## SiI$_3$OH on tetragonal WSi$_2$(112) with Si termination
detailed balance with unit sticking on optB88-vdW//rev-vdW-DF2 results
remark: the same calculation in rev-vdW-DF2 missed its lab check on binding energies
lg(k$_{des}$/s⁻¹) at T = 200 °C: 9.1
lg(k$_{des}$/s⁻¹) at T = 300 °C: 10.6
lg(k$_{des}$/s⁻¹) at T = 400 °C: 11.6

## the gas-phase abstraction MoF5 + SiH3 → MoF4 + SiH3F
PBE0-D3(BJ)//ωB97X-D3(BJ) results
remark: the same calculation in ωB97M-V missed its lab check on transition metals' reaction enthalpies
ΔH$_{rxn}$ at 298 K: -222.8 kJ/mol

## reaction of adsorbed MoOCl$_3$ with adsorbed AlH$_3$ to form adsorbed AlH$_3$Cl and MoOCl$_2$ on Mo(110)
harmonic transition-state theory on r²SCAN+rVV10//rev-vdW-DF2 results
remark: the same calculation in rev-vdW-DF2 missed its lab check on barriers; only an estimate, as no saddle converged; further bonds break past the saddle
log10 of the forward rate constant in site⁻¹ s⁻¹ at 200 °C and unit coverages: 2.5
log10 of the forward rate constant in site⁻¹ s⁻¹ at 300 °C and unit coverages: 4.2
log10 of the forward rate constant in site⁻¹ s⁻¹ at 400 °C and unit coverages: 5.4

## gaseous TaO(OH), name: hydroxooxotantalum
PBE0-D3(BJ)//ωB97X-D3(BJ) results
remark: not checked against measurements
IE_v: 7.64 eV
adiabatic ionisation energy: 7.51 eV
electron affinity (vertical): 0.97 eV
EA_ad: 1.13 eV
anion VDE: 1.41 eV

## carbon [Fd-3m], intrinsic SF on (111), at a hole carrier density n$_h$ of 10×10^20 cm^-3
LDA on r²SCAN geometries results
remark: not checked against measurements
fault energy per unit area: 261 mJ/m²

## single V atom adsorbed on Co(0001)
RPBE results
remark: functionals disagree on its spin
shortest distance to an Co atom at the transition state of the lowest-barrier hop: 2.22 Å
z$_{TS}$ − z$_{top}$(clean) for the lowest-barrier hop: 1.75 Å
q$_{Bader}$ at the saddle point of the easiest hop: 0.65 e
absolute value of the Hirshfeld-projected spin moment on the adatom, easiest-hop TS: 2.35 μ_B

## reaction Ru(PhEt)(chd)* + O* → Ru(PhEt)* + cyclo[CH(O)CH2CH2CHCHCH]* on Ru(0001), PhEt: ethylbenzene, chd: 1,3-cyclohexadiene
harmonic transition-state theory on RPBE//rev-vdW-DF2 results
remark: the path may rise further; only an estimate, as no saddle converged
log10 of the forward rate constant in site⁻¹ s⁻¹ at 200 °C and unit coverages: -0.5
log10 of the forward rate constant in site⁻¹ s⁻¹ at 300 °C and unit coverages: 1.8
log10 of the forward rate constant in site⁻¹ s⁻¹ at 400 °C and unit coverages: 3.4
log10 k$_b$ (s⁻¹ per site, unit coverages) at 300 °C: -7.9

## the gas-phase dissociative ionization e⁻ + TaClBr2 → TaBr2⁺ + Cl + 2 e⁻
r²SCAN-D4//ωB97X-D3(BJ) results
remark: not checked against measurements; a ground state's spin is unsure
thermochemical threshold at 0 K: 12.34 eV

## germanium [Fd-3m], ordered substitutional alloy with Si occupying 1/8 of the Ge sites, Ge$_7$Si (P-43m), uncharged cell
DFT (r2SCAN) results
average lattice parameter a referred to the host unit cell: 5.645 Å
ΔV per Si atom vs. the undoped host: -3.4 Å³

## two-atom system of uncharged Sc and Nb in free space, state: lowest found, energy reference: free atoms
scalar-relativistic r²SCAN results
remark: not checked against measurements
pair potential V(r) at r = 2 Å: -1.689 eV

## am-InGaZnO$_4$, Zn atom (bonded to 4 O; 3.32 Å from the defect) at interstitial H (charge -1; as H on metal; nearest metals Zn at 1.7 Å, Zn at 1.7 Å, Zn at 2.6 Å, Zn at 2.8 Å and Zn at 3.3 Å)
LAK on r²SCAN geometries results
remark: such values missed their lab check; a learned potential made the glass; usually not the lowest form at this charge; includes a lasting rearrangement of the glass
electric quadrupole interaction constant C_Q(⁶⁷Zn): 20.9 MHz

## gaseous RuO2I, name: iododioxoruthenium
ωB97M-V//ωB97X-D3(BJ) results
remark: not checked against measurements; probably a little low, as the bonds to iodine come out too short
electron affinity (vertical): 3.36 eV
anion VDE: 3.71 eV

## gamma-indium monoselenide, nitrogen atom occupying a selenium lattice site, site 3a, first coordination shell 3 × In, average site–In distance 2.65 Å
hybrid DFT (HSE06) results
remark: not checked against measurements
300 K emission peak width (FWHM) for capture of a CBM electron by the 0 charge state: 0.23 eV

## an extra Li atom in borosilicate glass with four B to 15 Si, charge 0, mean over cells
DD-PBE0 on r²SCAN geometries results
remark: not checked against measurements; the glass is a bond-switching model; charge or spin leaves the guest in some cells; a lower path may be missing; an electronic state is unsure
migration barrier over 10 Å from the lowest-energy site: 1.43 eV

## indium zinc oxide (amorphous, 1 In per 3 Zn), hydroxyl's O at interstitial H (charge +1)
DFT (r2SCAN) results
remark: such values missed their lab check; a learned potential made the glass; some sites include a lasting rearrangement of the glass
¹⁷O NMR quadrupolar coupling magnitude abs(C_Q), averaged over 15 sites: 4.68 MHz
lower end of the range of ¹⁷O C_Q magnitudes across 15 sites: 3.11 MHz
maximum magnitude of the ¹⁷O quadrupolar coupling constant C_Q over 15 sites: 6.16 MHz
1σ spread in the magnitude of C_Q(¹⁷O) across 15 sites: 0.98 MHz
¹⁷O NMR quadrupolar coupling magnitude abs(C_Q), averaged over the 3 sites with 1 O–In and 2 O–Zn bonds each: 5.31 MHz
size of the quadrupole coupling C_Q of ¹⁷O (mean over the 9 sites where it's bonded to 3 Zn): 4.65 MHz

## the gas-phase reaction Cu(hfac)2(NHMe2) → Cu(hfac)2 + HNMe2, hfac: hexafluoroacetylacetonato
PBE0-D3(BJ) results
initial-state Cu-N bond length for the ligand that is lost: 2.018 Å
total Mayer-Wiberg bond order to the leaving ligand: 0.31
relaxed bond force constant k$_{relaxed}$ for the bond that dissociates: 121 N/m
net charge on the dissociating ligand in the undissociated reactant from Bader analysis: 0.20 e
electronic bond dissociation energy without fragment relaxation: 167 kJ/mol

## dissociation of adsorbed SiCl$_3$CH$_3$ into adsorbed SiCl$_2$CH$_3$ and Cl on W(110)
optB88-vdW//rev-vdW-DF2 results
remark: the same calculation in rev-vdW-DF2 missed its lab check
reaction barrier measured from the adsorbed reactant: 0.23 eV
E$_{TS}$ − E(gas-phase reactant): -0.46 eV

## F-43m InP host with sulfur incorporated at 3.12% of the phosphorus lattice positions (6.1×10²⁰ cm⁻³), periodic dopant array, charge state q = 0, cell fixed to the undoped r2SCAN+rVV10 lattice, no SOC
TASK on r²SCAN geometries results
remark: not checked against measurements
M$_{rms}$·V$_{cell}$ for dopant scattering of electrons (q = 0.93 Å⁻¹, states 0.90 eV from E$_c$): 110 eV Å³

## the gas-phase ion-pair formation e⁻ + Ta(O)H → TaO⁺ + H⁻ + e⁻
PBE0-D3(BJ)//ωB97X-D3(BJ) results
remark: not checked against measurements; a ground state's spin is unsure
thermochemical threshold at 0 K: 9.88 eV

## indium gallium oxide (amorphous, 1 In per 5 Ga), H atom (neighbours Ga at 1.72 Å (which has 4 O), Ga at 1.87 Å (4 O); nearest O at 2.62 and 2.62 Å) at an O vacancy holding one H (charge +1; as H on metal; the missing O was bonded to 3 Ga; nearest metals Ga at 1.9 Å, Ga at 2.1 Å, Ga at 2.3 Å, In at 3.0 Å and Ga at 3.4 Å)
HSE06 on r²SCAN geometries results
remark: such values missed their lab check, which had only other elements; a learned potential made the glass
electric quadrupole coupling constant C_Q of the ²H nucleus: 0.065 MHz
electric-field-gradient (EFG) asymmetry η: 0.19

## hydroxylated monoclinic ZrO2(-111), with 4.5 bridging OH per nm², reaction O-H* + Mo(NtBu)2(NMe2)2 → O-Mo(NtBu)2(NMe2)* + HNMe2 (Mo(NtBu)2(NMe2)2 = bis(tert-butylimido)bis(dimethylamido)molybdenum), 1.33 nm² cell
r²SCAN+rVV10 results
Mo-O distance of the bond formed in the reaction, in the product geometry: 2.02 Å

## diamond cubic Si [Fd-3m], Al on Si's site next to interstitial Co, charge 0, spin 1, about C3v symmetry, nucleus: Si with 4 Si at 2.35 to 2.36 Å, 4.48 Å from the atom with the most spin, mean of 6 alike
PBEsol on HSE06 geometries results
remark: the isotropic part lacks core polarization
²⁹Si a$_{iso}$: -5.08 MHz
silicon-29 dipolar hyperfine coupling constant (A∥ − A$_{iso}$)/2: -1.13 MHz

## HCOOH adsorbate on a clean TiO$_2$(101) substrate (anatase phase), molecular adsorption, coverage 0.86 nm⁻²
r²SCAN+rVV10 results
E$_{ads}$ (negative for stable adsorption): -1.27 eV

## substrate-free Hf$_{0.5}$Zr$_{0.5}$O$_2$ film with a thickness of 8 cation layers, cut parallel to the (101) plane of the polar Pca21 crystal, polar axis: c, cation order: alternating Hf/Zr planes, biaxial strain: +1.5%, adsorbates: none
HSE06 on r²SCAN+rVV10 geometries results
remark: not checked against measurements
total energy of the uncleaved crystal at matching strain relative to that of undeformed monoclinic bulk (space group P21/c): 83.5 meV per cation

## F_O defect in a-In-Zn-O (In/Zn = 1/5), at an O site with original Zn–O bonds of 2.00 and 2.11 Å and In–O bonds of 2.15 and 2.21 Å, E$_F$ at the CBM, referenced to ½F$_2$ and ½O$_2$
hybrid DFT (HSE06) results
remark: a learned potential made the glass; not checked against measurements; one site in one model; in a larger cell the conduction band may take its electrons
formation energy of the defect in the -1 charge state: 0.07 eV

## the transition state of the gas-phase silylation WH2Cp2 + SiH4 → WH2(SiH3)Cp + CpH, triplet path
ωB97X-D3(BJ) results
interatomic distance R(H-C) of the incipient bond: 1.65 Å
Mayer bond order between the bond-forming H and C atoms: 0.28

## ZrCl$_2$(NC$_4$H$_8$)⁺ formation from gas-phase ZrCl$_3$(NC$_4$H$_8$) (e⁻ + ZrCl$_3$(NC$_4$H$_8$) → ZrCl$_2$(NC$_4$H$_8$)⁺ + Cl + 2e⁻), ligand: pyrrolidino
PBE0-D3(BJ)//ωB97X-D3(BJ) results
remark: not checked against measurements
thermochemical threshold at 0 K: 11.62 eV

## NiAl [Pm-3m], free-standing 1.15 nm diameter [110] nanowire, 36 atoms per repeat, as Al18Ni18, 300 K, current along the wire, by projection on atomic spheres
DFT (r2SCAN) results
remark: magnetic here, unlike the bulk, perhaps spuriously; functionals differ widely on its moments; its moments gain little, and may vanish with more k-points
ballistic conductance fraction at undercoordinated sites: 68.0 %

## amorphous oxide with a metal composition of In:Ga:Zn = 5:1:3, O atom (bonded to 3 In and 1 Zn at 1.94 to 2.31 Å), quenched, defect-free, sample ID 1
LAK on r²SCAN geometries results
remark: such values missed their lab check; a learned potential made the glass
C_Q(¹⁷O): 2.60 MHz

## amorphous HfO2 with 6.7 OH per nm², reaction O-H* + HfCp2Me2 → O-Hf(C5H5)Me2* + CpH (HfCp2Me2 = bis(cyclopentadienyl)dimethylhafnium) at a full inhibitor layer of bis(dimethylamino)dimethylsilane (bound by SiMe2(NMe2)2 + H* → SiC4H12N* + C2H7N; 1.7 per nm²), less one molecule per cell,, 1.19 nm² cell
optB88-vdW//r²SCAN+rVV10 results
remark: not checked against measurements; from a constrained structure, not a true saddle; one patch of a glass that a learned potential made
E$_{TS}$ − E(separated reactants): 0.51 eV
activation barrier relative to the adsorbed state: 1.87 eV
TS energy on the inhibited surface relative to that on the uninhibited surface, each at its best site: 0.60 eV

## gaseous Pd(acac)2, name: bis(acetylacetonato)palladium
binary-encounter-Bethe (BEB) theory on Hartree-Fock orbitals with an ωB97M-V threshold results
remark: not checked against measurements; Hartree-Fock's electronic state may differ from DFT's
electron-impact total ionization cross section (TICS) at 10 eV: 0.454 Å²
electron-impact total ionization cross section (TICS) at 12 eV: 1.20 Å²
electron-impact total ionization cross section (TICS) at 15 eV: 3.20 Å²
electron-impact total ionization cross section (TICS) at 20 eV: 9.19 Å²
electron-impact total ionization cross section (TICS) at 30 eV: 19.3 Å²
electron-impact total ionization cross section (TICS) at 50 eV: 28.7 Å²

## amorphous oxide with a metal composition of In:Ga:Zn = 1:3:2, Zn atom (bonded to 3 O; to 4 O without the defect; 3.59 Å from the defect) at an O vacancy holding two H (charge +2; as one H on metal and a hydroxyl; the missing O was bonded to 2 In and 1 Ga; nearest metals Ga at 1.9 Å, In at 2.1 Å, In at 2.2 Å, Ga at 3.2 Å and Ga at 3.2 Å)
LAK on r²SCAN geometries results
remark: such values missed their lab check; a learned potential made the glass
electric quadrupole interaction constant C_Q(⁶⁷Zn): 51.1 MHz